formula  system  theory  remark  result
the aqueous equilibrium [Al(H2O)6]³⁺ + SO3²⁻ ⇌ [Al(SO3)(H2O)5]⁺ + H2O  ligand, in any protonation state: sulfite  r2SCAN-D4/SMD//B3LYP-D4 with 12 explicit outer waters  the same calculation in ωB97M-V/SMD missed its lab check; the method's mean absolute error on like measurements is 1.9 log units  log stability constant (log₁₀ K) at 25 °C 9.1
equilibrium [ScF3(H2O)3](aq) + F⁻(aq) ⇌ [ScF4(H2O)2]⁻(aq) + H2O  -  LC-ωPBE-D3(BJ)/SMD//B3LYP-D4 with no outer waters  the same calculation in ωB97M-V/SMD missed its lab check; the method's mean absolute error on like measurements is 8.8 log units  log stability constant (log₁₀ K) at 25 °C 14.0
[Pt(H2O)4]²⁺ + SO4²⁻ = [Pt(SO4)(H2O)3] + H2O (aqueous)  ligand, in any protonation state: sulfate  ωB97M-V/C-PCM//B3LYP-D4 with no outer waters  the same calculation in ωB97M-V/SMD missed its lab check  log stability constant (log₁₀ K) at 25 °C 25.0
binding of the C6H4N3⁻ anion to [Mn(H2O)6]²⁺ yielding [Mn(C6H4N3)(H2O)5]⁺ + H2O in water  ligand, in any protonation state: benzotriazole  ωB97M-V/SMD//B3LYP-D4 with no outer waters  this method missed its lab check; the method's mean absolute error on like measurements is 8.1 log units; a structure keeps a stray imaginary mode  log stability constant (log₁₀ K) at 25 °C 5.6; standard Gibbs free energy of reaction at 25 °C -31.7 kJ/mol
[Pd(H2O)4]^2+ + NH3 <=> [Pd(NH3)(H2O)3]^2+ + H2O (aqueous)  -  ωB97M-V/SMD//B3LYP-D4 with 12 explicit outer waters plus a DLPNO-CCSD(T) correction found without them  the same calculation in ωB97M-V/SMD missed its lab check; the method's mean absolute error on like measurements is 2.3 log units; a structure keeps a stray imaginary mode  log stability constant (log₁₀ K) at 25 °C 11.1
anation of [Ga(H2O)6]³⁺ by C2H3O2⁻ in aqueous medium to yield [Ga(C2H3O2)(H2O)5]²⁺ and H2O  ligand, in any protonation state: acetate  ωB97M-V/C-PCM//B3LYP-D4 with no outer waters  the same calculation in ωB97M-V/SMD missed its lab check  log stability constant (log₁₀ K) at 25 °C 23.8
[Ca(H2O)8]^2+ + NH2OH <=> [Ca(NH2OH)(H2O)7]^2+ + H2O (aqueous)  ligand, in any protonation state: hydroxylamine  PBE0-D3(BJ)/SMD//B3LYP-D4 with 12 explicit outer waters  the same calculation in ωB97M-V/SMD missed its lab check; the method's mean absolute error on like measurements is 2.2 log units  log stability constant (log₁₀ K) at 25 °C 2.5
[Sr(H2O)9]^2+ + NH3 <=> [Sr(NH3)(H2O)8]^2+ + H2O (aqueous)  -  r2SCAN-D4/SMD//B3LYP-D4 with 12 explicit outer waters  the same calculation in ωB97M-V/SMD missed its lab check; the method's mean absolute error on like measurements is 1.9 log units  log stability constant (log₁₀ K) at 25 °C 0.9
reaction [Ni(H2O)6]²⁺(aq) + Br⁻(aq) ⇌ [NiBr(H2O)5]⁺(aq) + H2O  -  PBE0-D3(BJ)/SMD//B3LYP-D4 with no outer waters  the same calculation in ωB97M-V/SMD missed its lab check; the method's mean absolute error on like measurements is 8.8 log units  log stability constant (log₁₀ K) at 25 °C 7.2
the aqueous equilibrium [Cu(H2O)6]²⁺ + C7H4O3²⁻ ⇌ [Cu(C7H4O3)(H2O)4] + 2 H2O  ligand, in any protonation state: salicylate  ωB97M-V/SMD//B3LYP-D4 with no outer waters  this method missed its lab check; the method's mean absolute error on like measurements is 8.1 log units  log stability constant (log₁₀ K) at 25 °C 25.6; standard Gibbs free energy of reaction at 25 °C -146.3 kJ/mol
the aqueous equilibrium [AlF4(H2O)2]⁻ + F⁻ ⇌ [AlF5(H2O)]²⁻ + H2O  -  ωB97M-V/SMD//B3LYP-D4 with 12 explicit outer waters  this method missed its lab check; the method's mean absolute error on like measurements is 1.8 log units  log stability constant (log₁₀ K) at 25 °C -2.4; standard Gibbs free energy of reaction at 25 °C 13.7 kJ/mol
the aqueous equilibrium [Au(H2O)2]⁺ + Cl⁻ ⇌ [AuCl(H2O)] + H2O  -  ωB97M-V/SMD//B3LYP-D4 with no outer waters  this method missed its lab check; the method's mean absolute error on like measurements is 8.1 log units  log stability constant (log₁₀ K) at 25 °C 18.1; standard Gibbs free energy of reaction at 25 °C -103.5 kJ/mol
the aqueous equilibrium [Ru(H2O)6]²⁺ + C2H4NO2⁻ ⇌ [Ru(C2H4NO2)(H2O)4]⁺ + 2 H2O  ligand, in any protonation state: glycinate  ωB97M-V/SMD//B3LYP-D4 with 12 explicit outer waters plus a DLPNO-CCSD(T) correction found without them  the same calculation in ωB97M-V/SMD missed its lab check; the method's mean absolute error on like measurements is 2.3 log units; a structure keeps a stray imaginary mode  log stability constant (log₁₀ K) at 25 °C 13.2
displacement of 2 H2O from [Cu(H2O)6]²⁺(aq) by C6H4NO2⁻(aq) to form [Cu(C6H4NO2)(H2O)4]⁺(aq)  ligand, in any protonation state: picolinate  ωB97M-V/SMD//B3LYP-D4 with 12 explicit outer waters  this method missed its lab check; the method's mean absolute error on like measurements is 1.8 log units  log stability constant (log₁₀ K) at 25 °C 9.9; standard Gibbs free energy of reaction at 25 °C -56.4 kJ/mol
equilibrium [MnF2(H2O)4](aq) + F⁻(aq) ⇌ [MnF3(H2O)3]⁻(aq) + H2O  -  r2SCAN-D4/SMD//B3LYP-D4 with 12 explicit outer waters  the same calculation in ωB97M-V/SMD missed its lab check; the method's mean absolute error on like measurements is 1.9 log units  log stability constant (log₁₀ K) at 25 °C -3.4
conversion of aqueous [Mn(HO2)2(H2O)4]⁺ and HO2⁻ into dissolved [Mn(HO2)2(H2O2)(OH)(H2O)2] plus H2O  ligand, in any protonation state: peroxide  ωB97M-V/SMD//B3LYP-D4 with 12 explicit outer waters  this method missed its lab check; the method's mean absolute error on like measurements is 1.8 log units  log stability constant (log₁₀ K) at 25 °C 5.3; standard Gibbs free energy of reaction at 25 °C -30.3 kJ/mol
reaction of [Cr(H2O)6]³⁺ with C2H7NO in water to yield [Cr(C2H7NO)(H2O)5]³⁺ and H2O  ligand, in any protonation state: ethanolamine  PBE0-D3(BJ)/SMD//B3LYP-D4 with 12 explicit outer waters  the same calculation in ωB97M-V/SMD missed its lab check; the method's mean absolute error on like measurements is 2.2 log units  log stability constant (log₁₀ K) at 25 °C 2.3
the aqueous equilibrium [Ce(H2O)8]³⁺ + C2O4²⁻ ⇌ [Ce(C2O4)(H2O)6]⁺ + 2 H2O  ligand, in any protonation state: oxalate  r2SCAN-D4/SMD//B3LYP-D4 with no outer waters  the same calculation in ωB97M-V/SMD missed its lab check; the method's mean absolute error on like measurements is 8.8 log units; Ce's f orbital was held fixed, which can move it by several kJ/mol  log stability constant (log₁₀ K) at 25 °C 14.5
aqueous complexation reaction [Y(H2O)8]³⁺ + C5H7O2⁻ = [Y(C5H7O2)(H2O)6]²⁺ + 2 H2O  ligand, in any protonation state: acetylacetonate  ωB97M-V/C-PCM//B3LYP-D4 with no outer waters  the same calculation in ωB97M-V/SMD missed its lab check  log stability constant (log₁₀ K) at 25 °C 23.1
the aqueous equilibrium [Ce(H2O)9]⁴⁺ + C2H6O7P2²⁻ ⇌ [Ce(C2H6O7P2)(H2O)7]²⁺ + 2 H2O  ligand, in any protonation state: 1-hydroxyethane-1,1-diphosphonate  PBE0-D3(BJ)/SMD//B3LYP-D4 with no outer waters  the same calculation in ωB97M-V/SMD missed its lab check; the method's mean absolute error on like measurements is 8.8 log units  log stability constant (log₁₀ K) at 25 °C 30.4
conversion of [Sn(H2O)5]²⁺ to [Sn(C3H4N2)(H2O)3]²⁺ in water with uptake of one C3H4N2 and loss of 2 H2O  ligand, in any protonation state: pyrazole  ωB97M-V/SMD//B3LYP-D4 with 12 explicit outer waters plus a DLPNO-CCSD(T) correction found without them  the same calculation in ωB97M-V/SMD missed its lab check; the method's mean absolute error on like measurements is 2.3 log units  log stability constant (log₁₀ K) at 25 °C 1.4
[Fe(NH3)2(H2O)4]^2+ + NH3 <=> [Fe(NH3)3(H2O)3]^2+ + H2O (aqueous)  -  LC-ωPBE-D3(BJ)/SMD//B3LYP-D4 with no outer waters  the same calculation in ωB97M-V/SMD missed its lab check; the method's mean absolute error on like measurements is 8.8 log units  log stability constant (log₁₀ K) at 25 °C 4.6
the aqueous equilibrium [Cu(H2O)6]²⁺ + NH2OH ⇌ [Cu(NH2OH)(H2O)5]²⁺ + H2O  ligand, in any protonation state: hydroxylamine  ωB97M-V/C-PCM//B3LYP-D4 with no outer waters  the same calculation in ωB97M-V/SMD missed its lab check  log stability constant (log₁₀ K) at 25 °C 4.7
aqueous complexation reaction [Ga(H2O)6]³⁺ + C3H6NO3⁻ = [Ga(C3H6NO3)(H2O)4]²⁺ + 2 H2O  ligand, in any protonation state: L-serinate  ωB97M-V/SMD//B3LYP-D4 with no outer waters  this method missed its lab check; the method's mean absolute error on like measurements is 8.1 log units  log stability constant (log₁₀ K) at 25 °C 22.1; standard Gibbs free energy of reaction at 25 °C -126.3 kJ/mol
aqueous complexation reaction [In(H2O)6]³⁺ + C2H3O3⁻ = [In(C2H3O3)(H2O)4]²⁺ + 2 H2O  ligand, in any protonation state: glycolate  r2SCAN-D4/SMD//B3LYP-D4 with 12 explicit outer waters  the same calculation in ωB97M-V/SMD missed its lab check; the method's mean absolute error on like measurements is 1.9 log units  log stability constant (log₁₀ K) at 25 °C 4.7
aqueous ligand exchange [In(H2O)6]³⁺ + C4H5NO4²⁻ → [In(C4H5NO4)(H2O)3]⁺ + 3 H2O  ligand, in any protonation state: L-aspartate  ωB97M-V/SMD//B3LYP-D4 with 12 explicit outer waters  this method missed its lab check; the method's mean absolute error on like measurements is 1.8 log units  log stability constant (log₁₀ K) at 25 °C 12.6; standard Gibbs free energy of reaction at 25 °C -71.8 kJ/mol
reaction [Cu(H2O)6]²⁺ + C2O4²⁻ ⇌ [Cu(C2O4)(H2O)4] + 2 H2O in aqueous solution  ligand, in any protonation state: oxalate  ωB97M-V/SMD//B3LYP-D4 with no outer waters  this method missed its lab check; the method's mean absolute error on like measurements is 8.1 log units  log stability constant (log₁₀ K) at 25 °C 18.5; standard Gibbs free energy of reaction at 25 °C -105.8 kJ/mol
replacement of H2O by F⁻ in aqueous [MoF5(H2O)]²⁻ to form [MoF6]³⁻  -  r2SCAN-D4/SMD//B3LYP-D4 with no outer waters  the same calculation in ωB97M-V/SMD missed its lab check; the method's mean absolute error on like measurements is 8.8 log units  log stability constant (log₁₀ K) at 25 °C 8.7
aqueous ligand exchange [Fe(H2O)6]³⁺ + C3H2O4²⁻ → [Fe(C3H2O4)(H2O)4]⁺ + 2 H2O  ligand, in any protonation state: malonate  PBE0-D3(BJ)/SMD//B3LYP-D4 with no outer waters  the same calculation in ωB97M-V/SMD missed its lab check; the method's mean absolute error on like measurements is 8.8 log units  log stability constant (log₁₀ K) at 25 °C 29.0
the aqueous equilibrium [Fe(H2O)6]³⁺ + C10H12N2O8⁴⁻ ⇌ [Fe(C10H12N2O8)(H2O)]⁻ + 5 H2O  ligand, in any protonation state: ethylenediaminetetraacetate  PBE0-D3(BJ)/SMD//B3LYP-D4 with no outer waters  the same calculation in ωB97M-V/SMD missed its lab check; the method's mean absolute error on like measurements is 8.8 log units; a ligand is largely a radical, so the oxidation state is only formal  log stability constant (log₁₀ K) at 25 °C 72.6
reaction [Mg(H2O)6]²⁺ + C2O4²⁻ ⇌ [Mg(C2O4)(H2O)4] + 2 H2O in aqueous solution  ligand, in any protonation state: oxalate  ωB97M-V/SMD//B3LYP-D4 with 12 explicit outer waters  this method missed its lab check; the method's mean absolute error on like measurements is 1.8 log units  log stability constant (log₁₀ K) at 25 °C 7.5; standard Gibbs free energy of reaction at 25 °C -42.6 kJ/mol
reaction of [Ir(NH3)2(H2O)4]³⁺ with NH3 in water to yield [Ir(NH3)3(H2O)3]³⁺ and H2O  -  LC-ωPBE-D3(BJ)/SMD//B3LYP-D4 with no outer waters  the same calculation in ωB97M-V/SMD missed its lab check; the method's mean absolute error on like measurements is 8.8 log units  log stability constant (log₁₀ K) at 25 °C 14.8